Simulation summary

the aqueous equilibrium [TiO(OH)4]²⁻ + C2H5NO2 ⇌ [TiO(C2H4NO2)(OH)3(H2O)]²⁻, ligand, in any protonation state: glycinate by PBE0-D3(BJ)/SMD//B3LYP-D4 with 12 explicit outer waters (remark: not checked against measurements, and ωB97M-V/SMD's mean absolute error on binding constants is 1.8 log units) -> base-10 logarithm of the equilibrium constant at 25 °C -0.4
ligand exchange between [TaO(OH)4(H2O)]⁻ and H3PO4 yielding [Ta(HPO4)(OH)4(H2O)]⁻ and H2O in aqueous solution, ligand, in any protonation state: phosphate by ωB97M-V/C-PCM//B3LYP-D4 with no outer waters (remark: not checked against measurements, and ωB97M-V/SMD's mean absolute error on binding constants is 8.1 log units) -> base-10 logarithm of the equilibrium constant at 25 °C 14.0
ligand exchange reaction [HfCl(OH)5]²⁻ + Cl⁻ + H⁺ → [HfCl2(OH)4]²⁻ + H2O in water by DLPNO-CCSD(T)/CBS//B3LYP-D4 plus ωB97M-V/SMD solvation with no outer waters and a literature proton hydration energy (remark: not checked against measurements, and ωB97M-V/SMD's mean absolute error on binding constants is 8.1 log units) -> base-10 logarithm of the equilibrium constant at 25 °C 14.6
ligand exchange between [VO2(OH)2]⁻ and C2H4O2 yielding [VO2(C2H3O2)(OH)]⁻ and H2O in aqueous solution, ligand, in any protonation state: acetate by ωB97M-V/SMD//B3LYP-D4 with 12 explicit outer waters (remark: not checked against measurements, and ωB97M-V/SMD's mean absolute error on binding constants is 1.8 log units) -> base-10 logarithm of the equilibrium constant at 25 °C -0.5, ΔG°_rxn(25 °C) 2.9 kJ mol⁻¹
ligand exchange [WO2(OH)2(H2O)2] + C6H6O2 → [WO(C6H4O2)(OH)2(H2O)] + 2 H2O in water, ligand, in any protonation state: catecholate by LC-ωPBE-D3(BJ)/SMD//B3LYP-D4 with no outer waters (remark: not checked against measurements, and ωB97M-V/SMD's mean absolute error on binding constants is 8.1 log units) -> base-10 logarithm of the equilibrium constant at 25 °C 4.2
conversion of [WOF3(OH)(H2O)] to [WOF4(H2O)] in water with uptake of HF and release of H2O by PBE0-D3(BJ)/SMD//B3LYP-D4 with no outer waters (remark: not checked against measurements, and ωB97M-V/SMD's mean absolute error on binding constants is 8.1 log units) -> base-10 logarithm of the equilibrium constant at 25 °C 1.4
the aqueous equilibrium [GeF2(OH)3]⁻ + HF ⇌ [GeF3(OH)2]⁻ + H2O by r2SCAN-D4/SMD//B3LYP-D4 with no outer waters (remark: not checked against measurements, and ωB97M-V/SMD's mean absolute error on binding constants is 8.1 log units) -> base-10 logarithm of the equilibrium constant at 25 °C 6.0
aqueous equilibrium [Hf(OH)2(H2O)6]²⁺ + Cl⁻ + H⁺ ⇌ [HfCl(OH)(H2O)6]²⁺ + H2O by PBE0-D3(BJ)/SMD//B3LYP-D4 with 12 explicit outer waters (remark: not checked against measurements, and ωB97M-V/SMD's mean absolute error on binding constants is 1.8 log units) -> base-10 logarithm of the equilibrium constant at 25 °C -2.2
proton-assisted ligand exchange of aqueous [Zr(OH)4(H2O)2] with Cl⁻ ([Zr(OH)4(H2O)2] + Cl⁻ + H⁺ ⇌ [ZrCl(OH)3(H2O)2] + H2O) by ωB97M-V/C-PCM//B3LYP-D4 with no outer waters and a literature proton hydration energy (remark: not checked against measurements, and ωB97M-V/SMD's mean absolute error on binding constants is 8.1 log units) -> base-10 logarithm of the equilibrium constant at 25 °C 6.5
the aqueous equilibrium [Hf(OH)4(H2O)2] + C6H6O2 ⇌ [Hf(C6H4O2)(OH)2(H2O)2] + 2 H2O, ligand, in any protonation state: catecholate by LC-ωPBE-D3(BJ)/SMD//B3LYP-D4 with no outer waters (remark: not checked against measurements, and ωB97M-V/SMD's mean absolute error on binding constants is 8.1 log units) -> base-10 logarithm of the equilibrium constant at 25 °C 6.1
ligand exchange between [Si(C2H3O2)(OH)4]⁻ and C2H4O2 yielding [Si(C2H3O2)2(OH)3]⁻ and H2O in aqueous solution, ligand, in any protonation state: acetate by r2SCAN-D4/SMD//B3LYP-D4 with 12 explicit outer waters (remark: not checked against measurements, and ωB97M-V/SMD's mean absolute error on binding constants is 1.8 log units) -> base-10 logarithm of the equilibrium constant at 25 °C 1.3
aqueous equilibrium [VOCl(OH)(H2O)3]⁺ + Cl⁻ + H⁺ ⇌ [VOCl2(H2O)3]⁺ + H2O by PBE0-D3(BJ)/SMD//B3LYP-D4 with no outer waters and a literature proton hydration energy (remark: not checked against measurements, and ωB97M-V/SMD's mean absolute error on binding constants is 8.1 log units) -> base-10 logarithm of the equilibrium constant at 25 °C 0.2
proton-assisted ligand exchange of aqueous [Ti(OH)4(H2O)2] with Cl⁻ ([Ti(OH)4(H2O)2] + Cl⁻ + H⁺ ⇌ [TiCl(OH)3(H2O)2] + H2O) by ωB97M-V/SMD//B3LYP-D4 with 12 explicit outer waters (remark: not checked against measurements, and ωB97M-V/SMD's mean absolute error on binding constants is 1.8 log units) -> base-10 logarithm of the equilibrium constant at 25 °C 2.2, ΔG°_rxn(25 °C) -12.3 kJ mol⁻¹
reaction [Zr(OH)2(H2O)6]²⁺ + H3PO4 ⇌ [Zr(H2PO4)(OH)(H2O)6]²⁺ + H2O in aqueous solution, ligand, in any protonation state: phosphate by ωB97M-V/SMD//B3LYP-D4 with no outer waters (remark: not checked against measurements, and ωB97M-V/SMD's mean absolute error on binding constants is 8.1 log units) -> base-10 logarithm of the equilibrium constant at 25 °C 6.4, ΔG°_rxn(25 °C) -36.6 kJ mol⁻¹
uptake of H⁺ and Cl⁻ ions by the [VO2Cl(OH)]⁻ anion in aqueous medium to form [VO2Cl2]⁻ plus H2O by DLPNO-CCSD(T)/CBS//B3LYP-D4 plus ωB97M-V/SMD solvation with no outer waters and a literature proton hydration energy (remark: not checked against measurements, and ωB97M-V/SMD's mean absolute error on binding constants is 8.1 log units; a large T1 diagnostic) -> base-10 logarithm of the equilibrium constant at 25 °C 9.7
the aqueous equilibrium [Hf(OH)4(H2O)2] + C6H8O7 ⇌ [Hf(C6H5O7)(OH)(H2O)3] + 2 H2O, ligand, in any protonation state: citrate by r2SCAN-D4/SMD//B3LYP-D4 with no outer waters (remark: not checked against measurements, and ωB97M-V/SMD's mean absolute error on binding constants is 8.1 log units) -> base-10 logarithm of the equilibrium constant at 25 °C 13.1
association equilibrium [MoO2(PO4)(OH)(H2O)]²⁻ + H3PO4 ⇄ [MoO2(HPO4)(H2PO4)(OH)(H2O)]²⁻ in aqueous medium, ligand, in any protonation state: phosphate by DLPNO-CCSD(T)/CBS//B3LYP-D4 plus ωB97M-V/SMD solvation with no outer waters (remark: not checked against measurements, and ωB97M-V/SMD's mean absolute error on binding constants is 8.1 log units) -> base-10 logarithm of the equilibrium constant at 25 °C 7.2
aqueous equilibrium [TiO(H2O)5]²⁺ + HSO4⁻ + H⁺ ⇌ [Ti(SO4)(H2O)5]²⁺ + H2O, ligand, in any protonation state: sulfate by ωB97M-V/SMD//B3LYP-D4 with 12 explicit outer waters plus a DLPNO-CCSD(T) correction found without them (remark: not checked against measurements, and ωB97M-V/SMD's mean absolute error on binding constants is 1.8 log units; a species may have a lower form) -> base-10 logarithm of the equilibrium constant at 25 °C -10.1
the aqueous equilibrium [GeCl3(OH)3]²⁻ + Cl⁻ + H⁺ ⇌ [GeCl4(OH)2]²⁻ + H2O by ωB97M-V/C-PCM//B3LYP-D4 with no outer waters and a literature proton hydration energy (remark: not checked against measurements, and ωB97M-V/SMD's mean absolute error on binding constants is 8.1 log units) -> base-10 logarithm of the equilibrium constant at 25 °C 3.3
ligand exchange between [Sb(HO2)(OH)5]⁻ and H2O2 yielding [Sb(HO2)2(OH)4]⁻ and H2O in aqueous solution, ligand, in any protonation state: peroxide by r2SCAN-D4/SMD//B3LYP-D4 with 12 explicit outer waters (remark: not checked against measurements, and ωB97M-V/SMD's mean absolute error on binding constants is 1.8 log units) -> base-10 logarithm of the equilibrium constant at 25 °C 1.0
the aqueous equilibrium [PtCl5(OH)]²⁻ + Cl⁻ + H⁺ ⇌ [PtCl6]²⁻ + H2O by ωB97M-V/SMD//B3LYP-D4 with 12 explicit outer waters plus a DLPNO-CCSD(T) correction found without them (remark: not checked against measurements, and ωB97M-V/SMD's mean absolute error on binding constants is 1.8 log units) -> base-10 logarithm of the equilibrium constant at 25 °C 6.8
the aqueous equilibrium [VO2(H2O)4]⁺ + C2H4O2 ⇌ [VO2(C2H4O2)(H2O)3]⁺ + H2O, ligand, in any protonation state: acetate by ωB97M-V/SMD//B3LYP-D4 with 12 explicit outer waters plus a DLPNO-CCSD(T) correction found without them (remark: not checked against measurements, and ωB97M-V/SMD's mean absolute error on binding constants is 1.8 log units) -> base-10 logarithm of the equilibrium constant at 25 °C -1.8
conversion of [Si(OH)4] to [Si(C9H6NO)(OH)3] in water with uptake of C9H7NO and release of H2O, ligand, in any protonation state: 8-hydroxyquinolinate by LC-ωPBE-D3(BJ)/SMD//B3LYP-D4 with no outer waters (remark: not checked against measurements, and ωB97M-V/SMD's mean absolute error on binding constants is 8.1 log units) -> base-10 logarithm of the equilibrium constant at 25 °C -2.4
ligand exchange between [NbO(OH)4(H2O)]⁻ and HF yielding [NbOF(OH)3(H2O)]⁻ and H2O in aqueous solution by ωB97M-V/SMD//B3LYP-D4 with 12 explicit outer waters plus a DLPNO-CCSD(T) correction found without them (remark: not checked against measurements, and ωB97M-V/SMD's mean absolute error on binding constants is 1.8 log units) -> base-10 logarithm of the equilibrium constant at 25 °C 5.4
conversion of [Hf(OH)4(H2O)2] to [Hf(C2H3O2)(OH)3(H2O)2] in water with uptake of C2H4O2 and release of H2O, ligand, in any protonation state: acetate by DLPNO-CCSD(T)/CBS//B3LYP-D4 plus ωB97M-V/SMD solvation with no outer waters (remark: not checked against measurements, and ωB97M-V/SMD's mean absolute error on binding constants is 8.1 log units) -> base-10 logarithm of the equilibrium constant at 25 °C 5.0
1:1 complex formation in water (ReO3(OH)(H2O) + HF ⇄ ReO3F(H2O)2) by ωB97M-V/SMD//B3LYP-D4 with no outer waters (remark: not checked against measurements, and ωB97M-V/SMD's mean absolute error on binding constants is 8.1 log units) -> base-10 logarithm of the equilibrium constant at 25 °C 2.4, ΔG°_rxn(25 °C) -13.7 kJ mol⁻¹
aqueous ligand exchange reaction [SiF4(OH)2]²⁻ + HF → [SiF5(OH)]²⁻ + H2O by r2SCAN-D4/SMD//B3LYP-D4 with no outer waters (remark: not checked against measurements, and ωB97M-V/SMD's mean absolute error on binding constants is 8.1 log units) -> base-10 logarithm of the equilibrium constant at 25 °C 12.2
ligand exchange between [SiO(OH)3]⁻ and C4H6O5 yielding [Si(C4H4O5)(OH)3]⁻ and H2O in aqueous solution, ligand, in any protonation state: L-malate by LC-ωPBE-D3(BJ)/SMD//B3LYP-D4 with no outer waters (remark: not checked against measurements, and ωB97M-V/SMD's mean absolute error on binding constants is 8.1 log units) -> base-10 logarithm of the equilibrium constant at 25 °C 10.6
conversion of [WOF3(H2O)2] to [WF4(OH)(H2O)] in water with uptake of HF and release of H2O by ωB97M-V/SMD//B3LYP-D4 with no outer waters (remark: not checked against measurements, and ωB97M-V/SMD's mean absolute error on binding constants is 8.1 log units) -> base-10 logarithm of the equilibrium constant at 25 °C -2.3, ΔG°_rxn(25 °C) 12.9 kJ mol⁻¹
the aqueous equilibrium [Sn(OH)4(H2O)2] + HSO4⁻ + H⁺ ⇌ [Sn(SO4)(OH)2(H2O)3] + H2O, ligand, in any protonation state: sulfate by DLPNO-CCSD(T)/CBS//B3LYP-D4 plus ωB97M-V/SMD solvation with no outer waters and a literature proton hydration energy (remark: not checked against measurements, and ωB97M-V/SMD's mean absolute error on binding constants is 8.1 log units) -> base-10 logarithm of the equilibrium constant at 25 °C 4.7
[Hf(OH)2(H2O)6]²⁺ + C2H5NO2 = [Hf(C2H5NO2)(OH)2(H2O)3]²⁺ + 3 H2O (aqueous), ligand, in any protonation state: glycinate by PBE0-D3(BJ)/SMD//B3LYP-D4 with no outer waters (remark: not checked against measurements, and ωB97M-V/SMD's mean absolute error on binding constants is 8.1 log units) -> base-10 logarithm of the equilibrium constant at 25 °C 9.2
aqueous equilibrium [MoO2(OH)2(H2O)] + Cl⁻ + H⁺ ⇌ [MoO2Cl(OH)(H2O)2] by r2SCAN-D4/SMD//B3LYP-D4 with no outer waters and a literature proton hydration energy (remark: not checked against measurements, and ωB97M-V/SMD's mean absolute error on binding constants is 8.1 log units) -> base-10 logarithm of the equilibrium constant at 25 °C 4.8